Q: What does DFT-r2SCAN give for EuMgSi (Pnma, #62)?
A: The B$_{0}$ is 50 GPa.

Q: What does DFT-r2SCAN give for Co$_{5}$Ti$_{6}$W (Immm, #71)?
A: The B$_{0}$ is 162 GPa.

Q: What does DFT-r2SCAN give for HfZn$_{12}$ (I4/mmm, #139)?
A: The B$_{0}$ is 108 GPa.

Q: What does r2SCAN+U give for orthorhombic F$_{6}$Li$_{3}$V?
A: The B$_{0}$ is 61 GPa.

Task: estimate the DFT-r2SCAN result for InTi$_{3}$Zn (C2/m, #12).
Answer: B$_{0}$ 103 GPa

Q: What does DFT-r2SCAN give for Nb$_{8}$Sn (I4/mmm, #139)?
A: The B$_{0}$ is 167 GPa.

Q: What does DFT-r2SCAN give for CuErGe (P6$_{3}$mc, #186)?
A: The B$_{0}$ is 100 GPa.

Q: What does DFT-r2SCAN give for hilgardite-1A (Ca$_{2}$B$_{5}$O$_{9}$Cl·H$_{2}$O)?
A: The B$_{0}$ is 88 GPa.

Q: What does DFT-r2SCAN give for Sc2Fe2C3 (C2/m)?
A: The B$_{0}$ is 149 GPa.

Task: estimate the DFT-r2SCAN result for Al$_{5}$Cu$_{5}$Sr$_{2}$ (Amm2, #38).
Answer: B$_{0}$ 75 GPa

Q: What does r2SCAN+rVV10 give for S$_{4}$Sn$_{3}$Sr (Pm, #6)?
A: The B$_{0}$ is 42 GPa.

Task: estimate the DFT-r2SCAN result for AuMn$_{3}$N (Pm-3m, #221).
Answer: B$_{0}$ 152 GPa